gaseous GeCl2(OEt), name: dichloro(ethoxo)germanium
functional: binary-encounter-Bethe (BEB) theory on G0W0 levels//ωB97X-D3(BJ)
remark: this method missed its lab check
peak total electron-impact ionisation cross-section: 17.4 Å²

gaseous AlMe2F, name: fluorodimethylaluminium
functional: binary-encounter-Bethe (BEB) theory on Hartree-Fock orbitals with an ωB97M-V threshold
remark: this method missed its lab check
peak total electron-impact ionisation cross-section: 9.39 Å²

gaseous GeCl2Br, name: bromodichlorogermyl radical
functional: binary-encounter-Bethe (BEB) theory on G0W0 levels//ωB97X-D3(BJ)
remark: this method missed its lab check
peak total electron-impact ionisation cross-section: 14.3 Å²

gaseous CuO2, name: copper dioxide
functional: binary-encounter-Bethe (BEB) theory on G0W0 levels//ωB97X-D3(BJ)
remark: not checked against measurements; a ground state's spin is unsure
peak total electron-impact ionisation cross-section: 6.40 Å²
energy of the electron-impact ionisation cross-section maximum: 114 eV

gaseous Bi(NMe2)2, name: bis(dimethylamido)bismuth
functional: binary-encounter-Bethe (BEB) theory on G0W0 levels//ωB97X-D3(BJ)
remark: this method missed its lab check
peak total electron-impact ionisation cross-section: 23.2 Å²

gaseous MoMe(CO), name: carbonyl(methyl)molybdenum
functional: binary-encounter-Bethe (BEB) theory on G0W0 levels//ωB97X-D3(BJ)
remark: not checked against measurements
peak total electron-impact ionisation cross-section: 13.2 Å²
energy of the electron-impact ionisation cross-section maximum: 70 eV

gaseous SeCl4, name: selenium tetrachloride
functional: binary-encounter-Bethe (BEB) theory on G0W0 levels//ωB97X-D3(BJ)
remark: this method missed its lab check
peak total electron-impact ionisation cross-section: 17.9 Å²

gaseous Sn(acac), name: (acetylacetonato)tin
functional: binary-encounter-Bethe (BEB) theory on Hartree-Fock orbitals with an ωB97M-V threshold
remark: this method missed its lab check
peak total electron-impact ionisation cross-section: 17.8 Å²

gaseous Zr(vinyl)Cl3, name: trichloro(vinyl)zirconium
functional: binary-encounter-Bethe (BEB) theory on G0W0 levels//ωB97X-D3(BJ)
remark: not checked against measurements
peak total electron-impact ionisation cross-section: 19.5 Å²
energy of the electron-impact ionisation cross-section maximum: 70 eV

gaseous AsO2I, name: iododioxoarsenic
functional: binary-encounter-Bethe (BEB) theory on Hartree-Fock orbitals with an ωB97M-V threshold
remark: this method missed its lab check
peak total electron-impact ionisation cross-section: 9.62 Å²

gaseous NbHEt4, name: tetraethylhydridoniobium
functional: binary-encounter-Bethe (BEB) theory on G0W0 levels//ωB97X-D3(BJ)
remark: not checked against measurements
peak total electron-impact ionisation cross-section: 32.6 Å²
energy of the electron-impact ionisation cross-section maximum: 68 eV

gaseous SiBr(NMe2)2, name: bromobis(dimethylamido)silicon
functional: binary-encounter-Bethe (BEB) theory on G0W0 levels//ωB97X-D3(BJ)
remark: this method missed its lab check
peak total electron-impact ionisation cross-section: 24.9 Å²

gaseous PH(OMe), name: hydrido(methoxo)phosphorus
functional: binary-encounter-Bethe (BEB) theory on G0W0 levels//ωB97X-D3(BJ)
remark: this method missed its lab check
peak total electron-impact ionisation cross-section: 8.70 Å²

gaseous Pd(allyl)F, name: (allyl)fluoropalladium
functional: binary-encounter-Bethe (BEB) theory on G0W0 levels//ωB97X-D3(BJ)
remark: not checked against measurements
peak total electron-impact ionisation cross-section: 15.2 Å²
energy of the electron-impact ionisation cross-section maximum: 84 eV

gaseous SiMe(OSiH3), name: methyl(siloxo)silicon
functional: binary-encounter-Bethe (BEB) theory on G0W0 levels//ωB97X-D3(BJ)
remark: this method missed its lab check
peak total electron-impact ionisation cross-section: 12.5 Å²

gaseous MoHF3, name: trifluorohydridomolybdenum
functional: binary-encounter-Bethe (BEB) theory on G0W0 levels//ωB97X-D3(BJ)
remark: not checked against measurements
peak total electron-impact ionisation cross-section: 8.60 Å²
energy of the electron-impact ionisation cross-section maximum: 102 eV

gaseous Co(SiCl3)(CO)2, name: dicarbonyl(trichlorosilyl)cobalt
functional: binary-encounter-Bethe (BEB) theory on G0W0 levels//ωB97X-D3(BJ)
remark: not checked against measurements; a ground state's spin is unsure
peak total electron-impact ionisation cross-section: 22.2 Å²
energy of the electron-impact ionisation cross-section maximum: 82 eV

gaseous Zr(tBu)(OMe)3, name: (tert-butyl)trimethoxozirconium
functional: binary-encounter-Bethe (BEB) theory on G0W0 levels//ωB97X-D3(BJ)
remark: not checked against measurements
peak total electron-impact ionisation cross-section: 32.4 Å²
energy of the electron-impact ionisation cross-section maximum: 76 eV

gaseous Ni(allyl), name: (allyl)nickel
functional: binary-encounter-Bethe (BEB) theory on G0W0 levels//ωB97X-D3(BJ)
remark: not checked against measurements
peak total electron-impact ionisation cross-section: 13.4 Å²
energy of the electron-impact ionisation cross-section maximum: 82 eV

gaseous SeMe(SiH3), name: methyl(silyl)selenium
functional: binary-encounter-Bethe (BEB) theory on Hartree-Fock orbitals with an ωB97M-V threshold
remark: this method missed its lab check
peak total electron-impact ionisation cross-section: 11.6 Å²

gaseous TeO2F, name: fluorodioxotellurium
functional: binary-encounter-Bethe (BEB) theory on G0W0 levels//ωB97X-D3(BJ)
remark: this method missed its lab check
peak total electron-impact ionisation cross-section: 8.20 Å²

gaseous GeMeCl, name: chloro(methyl)germanium
functional: binary-encounter-Bethe (BEB) theory on G0W0 levels//ωB97X-D3(BJ)
remark: this method missed its lab check
peak total electron-impact ionisation cross-section: 10.7 Å²

gaseous iPr-fmd, name: the neutral radical of the N,N'-diisopropylformamidinato ligand
functional: binary-encounter-Bethe (BEB) theory on G0W0 levels//ωB97X-D3(BJ)
remark: this method missed its lab check
peak total electron-impact ionisation cross-section: 23.8 Å²

gaseous CHBrI, name: bromoiodomethyl radical
functional: binary-encounter-Bethe (BEB) theory on Hartree-Fock orbitals with an ωB97M-V threshold
remark: this method missed its lab check
peak total electron-impact ionisation cross-section: 11.3 Å²